Computed values

tetragonal BeSiSb<sub>2</sub> (I-42d) was studied in r²SCAN+SOC (remark: The undoped crystal's own electrons and holes change the coefficient by 10 μV/K or more up to 10¹⁸ per cm³ at 600 K and up to 10¹⁹ at 900 K, and the second set's often at heavier doping and lower temperature too. Those values hang on the gap, and on giving electrons and holes the same relaxation time. r2SCAN usually makes a gap too narrow. HSE06 gives these bands a gap of 0.73 eV), where its intrinsic a-axis thermopower at room temperature equals 84 uV/K, its intrinsic a-axis thermopower at 600 K equals 54 uV/K, its intrinsic a-axis thermopower at 900 K equals 39 uV/K, its intrinsic Seebeck coefficient along the c axis at room temperature equals 306 uV/K, its intrinsic Seebeck coefficient along the c axis at 600 K equals 162 uV/K and its intrinsic Seebeck coefficient along the c axis at 900 K equals 113 uV/K.
Within r²SCAN+U, rhombohedral Ba<sub>4</sub>CoRe<sub>2</sub>O<sub>12</sub> (R-3m) (T = 300 K) is found to have a median free path of the heat carriers of 18 nm, a median v<sub>g</sub> (heat carriers) of 2.3 km/s and a median heat-carrier lifetime of 7.3 ps.
trigonal Yb<sub>3</sub>P<sub>6</sub>O<sub>6</sub>N<sub>8</sub> (P-3) (T = 600 K) was studied in r2SCAN meta-GGA, where its median phonon group velocity (heat-carrying modes, minimum-κ direction) equals 0.93 km/s and its τ<sub>median</sub> of heat carriers along the axis of smallest κ equals 0.54 ps.
cubic RhSbTe (P2<sub>1</sub>3) (T = 600 K) was studied in r2SCAN meta-GGA, where its ω at 50% κ<sub>ph</sub> accumulation (100 nm grains) equals 78 cm^-1 and its ω at 90% κ<sub>ph</sub> accumulation (100 nm grains) equals 154 cm^-1.